DFT results

When Mg₂ZrPd₉ in P4/mmm, no. 123 is calculated with r2SCAN, the interband imaginary permittivity ε″ at 0.5 eV is 64, the interband imaginary permittivity ε″ at 0.75 eV is 30, the interband imaginary permittivity ε″ at 1 eV is 20, the interband imaginary permittivity ε″ at 1.25 eV is 16, the interband imaginary permittivity ε″ at 1.5 eV is 16 and the interband imaginary permittivity ε″ at 2 eV is 34.
When Nb₃Mo₂Rh in P4/mmm, no. 123 is calculated with r2SCAN, the interband imaginary permittivity ε″ at 0.5 eV is 78, the interband imaginary permittivity ε″ at 0.75 eV is 70, the interband imaginary permittivity ε″ at 1 eV is 60, the interband imaginary permittivity ε″ at 1.25 eV is 53, the interband imaginary permittivity ε″ at 1.5 eV is 61 and the interband imaginary permittivity ε″ at 2 eV is 40.
When WCo₈ in I4/mmm, no. 139 is calculated with r2SCAN, the interband imaginary permittivity ε″ at 0.5 eV is 95, the interband imaginary permittivity ε″ at 0.75 eV is 52, the interband imaginary permittivity ε″ at 1 eV is 41, the interband imaginary permittivity ε″ at 1.25 eV is 39, the interband imaginary permittivity ε″ at 1.5 eV is 40 and the interband imaginary permittivity ε″ at 2 eV is 34.
We ran r2SCAN on Ca₅Pt₃ in I4/mcm, no. 140 and found that its interband imaginary permittivity ε″ at 3 eV is 5.8 and its interband imaginary permittivity ε″ at 5 eV is 5.8.
When NbPd6Cu in P4/mmm is calculated with r2SCAN, the interband imaginary permittivity ε″ at 0.5 eV is 36, the interband imaginary permittivity ε″ at 0.75 eV is 37, the interband imaginary permittivity ε″ at 1 eV is 35, the interband imaginary permittivity ε″ at 1.25 eV is 37, the interband imaginary permittivity ε″ at 1.5 eV is 47 and the interband imaginary permittivity ε″ at 2 eV is 47.
When TlNi₂Se₂ in I4/mmm, no. 139 is calculated with r2SCAN, the interband imaginary permittivity ε″ at 0.5 eV is 27, the interband imaginary permittivity ε″ at 0.75 eV is 26, the interband imaginary permittivity ε″ at 1 eV is 14, the interband imaginary permittivity ε″ at 1.25 eV is 10, the interband imaginary permittivity ε″ at 1.5 eV is 10 and the interband imaginary permittivity ε″ at 2 eV is 7.5.
When Sc₃Pt₃Al₈ in C2/m, no. 12 is calculated with r2SCAN, the interband imaginary permittivity ε″ at 3 eV is 16 and the interband imaginary permittivity ε″ at 5 eV is 8.7.
When ScRuB4 in Cmmm is calculated with r2SCAN, the interband imaginary permittivity ε″ at 0.5 eV is 25, the interband imaginary permittivity ε″ at 0.75 eV is 23, the interband imaginary permittivity ε″ at 1 eV is 16, the interband imaginary permittivity ε″ at 1.25 eV is 17, the interband imaginary permittivity ε″ at 1.5 eV is 17 and the interband imaginary permittivity ε″ at 2 eV is 18.